DFT results

Compound  Symmetry  System  Functional  Remark  Result
hafnium zirconium niobium oxide HfZrNb₂O₈  P4̄m2  ε_biax = -1% in the (001) plane  DFT (PBE)  -  energy relative to the unstrained cell 4.188 meV/atom; mean in-plane stress, positive in tension -5.756 GPa
intermetallic W₃Mo₂  Fmmm  ε_biax = -1% in the (001) plane  PET-OMat-S (machine-learned potential)  -  energy relative to the unstrained cell 4.760 meV/atom; mean in-plane stress, positive in tension -4.902 GPa
Ge3Si  C2/m  -0.8% biaxial strain in the (100) plane  GFN1-xTB (tight binding)  -  energy relative to the unstrained cell 1.449 meV/atom; mean in-plane stress, positive in tension -1.223 GPa
MoSSe  P6₃mc  ε_biax = +1.6% in the (0001) plane  GFN1-xTB (tight binding)  doubtful: it relaxed to a cell whose proportions differ from the given one's by over 8%  energy relative to the unstrained cell 5.035 meV/atom; mean in-plane stress, positive in tension 2.574 GPa
ruthenium iridium oxide Ru₃IrO₈  Cmmm  ε_biax = -1% in the (010) plane  MACE-MPA-0 (machine-learned potential)  -  energy relative to the unstrained cell 3.382 meV/atom; mean in-plane stress, positive in tension -4.967 GPa
intermetallic NaYPd₁₀  P6/mmm  uniaxially strained by -0.8% along [0001]  SevenNet-l3i5 (machine-learned potential)  -  energy relative to the unstrained cell 0.666 meV/atom; uniaxial stress, positive in tension -1.450 GPa
intermetallic ZrNb₇  P2/m  -2.25% equibiaxial strain in (100), other strain components zero  DFT (PBEsol)  doubtful  energy relative to the unstrained cell 21.20 meV/atom
scandium vanadium carbide ScVC₂  R3̄m  +2.4% equibiaxial strain in (101̄0), other strain components zero  PET-OMat-S (machine-learned potential)  -  energy relative to the unstrained cell 18.92 meV/atom; mean in-plane stress, positive in tension 11.34 GPa
Nb  Im-3m  -1% biaxial strain in the (001) plane  SevenNet-l3i5 (machine-learned potential)  -  energy relative to the unstrained cell 2.110 meV/atom; mean in-plane stress, positive in tension -1.851 GPa
CdSn5O6  Pmm2  -1.5% biaxial strain in the (001) plane  DFT-LDA  -  energy relative to the unstrained cell 3.698 meV/atom; mean in-plane stress, positive in tension -2.520 GPa
intermetallic PtNi₃Al₄  P4/mmm  ε_biax = +1.6% in the (001) plane  revPBE  doubtful: it includes the strain energy of another functional's geometry  energy relative to the unstrained cell 0.267 meV/atom
gallium aluminum nitride GaAl₂N₃  P3m1  +1.5% equibiaxial strain in (101̄0), other strain components zero  DFT (PBEsol)  -  energy relative to the unstrained cell 7.012 meV/atom; mean in-plane stress, positive in tension 6.904 GPa
CsLuC₂O₆  C2/c  uniaxially strained by -1% along [100]  DFT (PBEsol)  -  energy relative to the unstrained cell 0.229 meV/atom; uniaxial stress, positive in tension -0.331 GPa
2H-WTe2  P63/mmc  -1.5% biaxial strain in the (0001) plane  vdW-DF2  -  energy relative to the unstrained cell 4.959 meV/atom; mean in-plane stress, positive in tension -1.964 GPa
YInGa2Al2P6  Cm  -1.6% biaxial strain in the (010) plane  MACE-MPA-0 (machine-learned potential)  -  energy relative to the unstrained cell 4.702 meV/atom; mean in-plane stress, positive in tension -1.992 GPa
zirconium titanium vanadium nitride ZrTi₄V₂N₇  R3m  ε_biax = +2% in the (0001) plane  DFT (PBE)  doubtful  energy relative to the unstrained cell 11.95 meV/atom
MgSO  R3m  ε_biax = +1.6% in the (0001) plane  r²SCAN+rVV10  -  energy relative to the unstrained cell 2.915 meV/atom; mean in-plane stress, positive in tension 2.306 GPa
scandium indium nitride Sc₅InN₆  P2/m  uniaxial [010] strain of +2%, laterally clamped  MACE-MPA-0 (machine-learned potential)  -  energy relative to the unstrained cell 5.643 meV/atom; uniaxial stress, positive in tension 7.580 GPa
hafnium tantalum niobium carbide HfTa₂Nb₂C₅  R3̄m  ε_biax = -4.5% in the (0001) plane  PET-MAD-S 1.6 (machine-learned potential)  -  energy relative to the unstrained cell 66.68 meV/atom; mean in-plane stress, positive in tension -22.68 GPa
rutile TiO₂  -  ε_biax = -1.5% in the (001) plane  r2SCAN meta-GGA  -  energy relative to the unstrained cell 6.173 meV/atom; mean in-plane stress, positive in tension -6.083 GPa
WMoGe₂Si₂  Amm2  +3% equibiaxial strain in (001), other strain components zero  r2SCAN meta-GGA  -  energy relative to the unstrained cell 36.76 meV/atom; mean in-plane stress, positive in tension 12.84 GPa
Pb₄SSe₂Te  Pmm2  ε_biax = -1.5% in the (001) plane  GFN1-xTB (tight binding)  -  energy relative to the unstrained cell 3.665 meV/atom; mean in-plane stress, positive in tension 0.265 GPa
W₂Mo₂BP  P2₁  uniaxially strained by +0.5% along [100]  PET-MAD-S 1.6 (machine-learned potential)  -  energy relative to the unstrained cell 0.425 meV/atom; uniaxial stress, positive in tension 1.865 GPa
titanium vanadium nitride Ti₄VN₅  R3̄m  +2.25% equibiaxial strain in (112̄0), other strain components zero  MACE-MPA-0 (machine-learned potential)  -  energy relative to the unstrained cell 15.88 meV/atom; mean in-plane stress, positive in tension 11.59 GPa
SnSiO4  Cmmm  +0.5% biaxial strain in the (010) plane  PET-MAD-S 1.6 (machine-learned potential)  -  energy relative to the unstrained cell 1.152 meV/atom; mean in-plane stress, positive in tension 3.738 GPa
Mo₃WS₅Se₃  P3m1  +1.6% equibiaxial strain in (0001), other strain components zero  GFN1-xTB (tight binding)  doubtful: it relaxed to a cell whose proportions differ from the given one's by over 8%  energy relative to the unstrained cell 5.263 meV/atom; mean in-plane stress, positive in tension 2.829 GPa
Ti₄AlN₃ MAX phase  -  uniaxially strained by +1.2% along [112̄0]  DFT (PBE)  -  energy relative to the unstrained cell 1.618 meV/atom; uniaxial stress, positive in tension 4.056 GPa
tungsten molybdenum oxide W₂MoO₉  Cmmm  ε_biax = +1.6% in the (100) plane  DFT (PBE)  doubtful  energy relative to the unstrained cell 10.34 meV/atom
thortveitite (Sc₂Si₂O₇)  -  ε_biax = +2% in the (001) plane  DFT (PBEsol)  -  energy relative to the unstrained cell 6.193 meV/atom; mean in-plane stress, positive in tension 4.474 GPa
layered perovskite Rb₂MnF₄  -  ε_biax = +1.5% in the (001) plane  PET-OMat-S (machine-learned potential)  -  energy relative to the unstrained cell 1.834 meV/atom; mean in-plane stress, positive in tension 1.021 GPa
gallium aluminum antimonide GaAl₂Sb₃  Imm2  uniaxially strained by +2.25% along [010]  MACE-MPA-0 (machine-learned potential)  -  energy relative to the unstrained cell 3.154 meV/atom; uniaxial stress, positive in tension 1.492 GPa
HfZrCSe  R3m  +1.2% biaxial strain in the (0001) plane  SevenNet-0 (machine-learned potential)  -  energy relative to the unstrained cell 3.547 meV/atom; mean in-plane stress, positive in tension 2.855 GPa